trigonal HfZrNbN3 in P3m1, (11-20) surface, film 6.3 angstroms in thickness by SevenNet-0 (machine-learned potential) -> surface energy σ 1.86 J/m^2
tetragonal ordered InAs0.4Sb0.6 in I-4m2, (100) surface, film 9.2 angstroms in thickness by DFT-LDA (remark: doubtful: it includes the strain energy of another functional's geometry) -> surface energy σ 0.53 J/m^2
monoclinic Ge2SiN4 in P21/m, (010) surface, film 6.1 angstroms in thickness by DFT (PBE) -> surface energy σ 2.05 J/m^2
Au in Fm-3m, (111) surface, 7.1 Å film by WC -> surface energy σ 0.97 J/m^2 [experiment: Au (fcc, Fm-3m): mean surface energy 1.4 J/m² (solid surface tension)]
wurtzite aluminum antimonide, (11-20) surface, film 4.4 angstroms in thickness by r2SCAN meta-GGA -> surface energy σ 0.52 J/m^2
cubic AuSn2 in Fm-3m, (111) surface, film 7.7 angstroms in thickness by PET-OMat-S (machine-learned potential) -> surface energy σ 0.31 J/m^2
monoclinic CoAl6 in C2/m, (100) surface, film 8.6 angstroms in thickness by EAM (force field) -> surface energy σ 0.71 J/m^2
rhombohedral scandium aluminate in R3c, (11-20) surface, film 10.1 angstroms in thickness by DFT (PBE) (remark: doubtful: it includes the strain energy of another functional's geometry) -> surface energy σ 1.42 J/m^2
beta-InGaO3, (100) surface, film 19.0 angstroms in thickness by DFT (PBEsol) -> surface energy σ 0.50 J/m^2
cubic Li2AgCd in F-43m, (100) surface, film 9.2 angstroms in thickness by PET-OMAD-S (machine-learned potential) -> surface energy σ 0.74 J/m^2
tetragonal WGeSi in I4mm, (100) surface, film 9.8 angstroms in thickness by optB86b-vdW (remark: doubtful: it includes the strain energy of another functional's geometry) -> surface energy σ 2.56 J/m^2
orthorhombic PtNiGeSi in Pmn21, (100) surface, film 3.5 angstroms in thickness by DFT (PBEsol) -> surface energy σ 1.37 J/m^2
rock-salt tantalum carbide in Fm-3m, (110) surface, film 9.4 angstroms in thickness by vdW-DF-C09 (remark: doubtful: it includes the strain energy of another functional's geometry) -> surface energy σ 3.90 J/m^2 [experiment: TaC (phase not stated): mean surface energy 1.29 J/m² (1373 K)]
hexagonal MoSiC2 in P63mc, (11-20) surface, film 4.7 angstroms in thickness by r2SCAN meta-GGA -> surface energy σ 1.87 J/m^2
tetragonal NiCuAl2 in P4/mmm, (110) surface, film 6.2 angstroms in thickness by DFT (PBEsol) (remark: doubtful: it includes the strain energy of another functional's geometry) -> surface energy σ 1.55 J/m^2
rhombohedral Al2CS in R3m, (11-20) surface, film 13.8 angstroms in thickness by DFT (PBE) -> surface energy σ 1.14 J/m^2